Computed values

orthorhombic RuTa2O7F [Cmmm] by r2SCAN and HSE06 => electronic permittivity 8.76, ionic permittivity 104, refractive index 2.96, birefringence 1.787, reflectance below the gap 0.245, electronic polarisability 22.2 Å³ per formula unit